First-principles data

Q: What does r2SCAN give for ZrTiV4Si12 (zirconium titanium vanadium silicide) (No. 3) (sheared by +1.5% between the [100] and [010] axes)?
A: The DOS within ~0.4 eV of EF is 0.335 states/eV per atom, the E_strained − E_unstrained is 1.170 meV/atom and the stress in shear is 1.874 GPa.

Task: estimate the WC result for Sn4GeSi7 (No. 8).
Answer: DOS within ~0.4 eV of EF 0.151 states/eV per atom

Q: What does r2SCAN give for Bi8Se3P (P3m1)?
A: The DOS within ~0.4 eV of EF is 0.511 states/eV per atom.

Q: What does rVV10 give for MoReS4 (molybdenum rhenium sulfide) (No. 164) (external pressure of 2 GPa)?
A: The DOS within ~0.4 eV of EF is 0.436 states/eV per atom.